We ran r2SCAN on Pt₈Cu in I4/mmm, #139 and found that its unit-cell parameter a is 8.288 Å and its lattice parameter c is 3.907 Å.
We ran PBEsol on indium-site silicon in Hf₃InN₂ in P6₃/mmc, #194 (1 in 6) and found that its DOS within ~0.4 eV of E_F is 0.397 states/eV per atom.
When a neutral platinum antisite on the hafnium site (site 1 of 2) in Hf₃FePt₁₂ in P4/mmm, #123 (32-atom cell) is calculated with rMS-RPBEl (remark: doubtful), the total spin moment m_s of the cell is 9.875 μB.
When WNiAl in Cmmm, #65 is calculated with PBEsol, the DOS within ~0.2 eV of E_F is 0.630 states/eV per atom, the Hill shear modulus is 72.62 GPa, the Hill-averaged Young's modulus is 196.0 GPa, the Poisson's ratio (Hill) is 0.350, the longitudinal sound velocity v_l (polycrystalline) is 5.311 km/s and the polycrystalline shear wave velocity is 2.553 km/s.
We ran PBEsol on the neutral iridium vacancy in VIrCoGa in F-43m, #216 (32-atom cell) and found that its DOS within ~0.4 eV of E_F is 0.777 states/eV per atom, its spin polarization near the Fermi level is 61.03 %, its total spin moment m_s of the cell is 12.96 μB and its largest local magnetic moment (spin contribution) is 1.241 μB.
We ran LDA on the neutral rubidium vacancy in RbGeBr₂I in P2₁/m, #11 (30-atom cell) and found that its total spin moment m_s of the cell is 0.984 μB and its largest local magnetic moment (spin contribution) is 0.201 μB.
We ran AK13 on a neutral tellurium antisite on the sulfur site (site 2 of 3) in Cd₂Hg₂S₃Te in Pm, #6 (32-atom cell) and found that its calculated width of the largest electronic gap close to E_F is 0.827 eV and its calculated ε(lowest unoccupied) − ε(highest occupied) is 0.827 eV.
When sulfur-site tellurium (site 4 of 4) in TaPt₃S₄Se₄ in P3m1, #156 (1 in 12) is calculated with PET-OMAD-S (machine-learned potential) (remark: doubtful: it includes the strain energy of another functional's geometry), the ΔE_sub is 0.95 eV.
We ran HSE06 on the (100) facet of Cd₂Zn₃S₄Se in I-4m2, #119 (5.9 Å film) and found that its calculated energy gap is 2.78 eV.
When niobium-site tin in lithium niobite (LiNbO₂) in P6₃/mmc, #194 (1 in 8) is calculated with HSE06, the calculated width of the largest electronic gap close to E_F is 1.390 eV, the total spin moment m_s of the cell is 1 μB and the largest local magnetic moment (spin contribution) is 0.133 μB.
When HfWO₄ in Cmmm, #65 is calculated with r2SCAN, the enthalpy of formation is -2.75 eV atom⁻¹.
We ran HSE06 on the neutral arsenic vacancy (site 3 of 4) in Al₃PAs₂ in Pm, #6 (48-atom cell) and found that its calculated width of the largest electronic gap close to E_F is 1.090 eV, its calculated ε(lowest unoccupied) − ε(highest occupied) is 0.612 eV, its total spin moment m_s of the cell is 1 μB and its largest local magnetic moment (spin contribution) is 0.136 μB.